Formula, Symmetry, Theory, Orbital-resolved DOS at EF for In 5s (eV⁻¹ per In atom), Orbital-resolved DOS at EF for In 5p (eV⁻¹ per In atom), Orbital-resolved DOS at EF for Te 5s (eV⁻¹ per Te atom), Orbital-resolved DOS at EF for Te 5p (eV⁻¹ per Te atom)
orthorhombic indium telluride (In3Te), Imma, r²SCAN+rVV10, 0.099, 0.30, 0.037, 0.16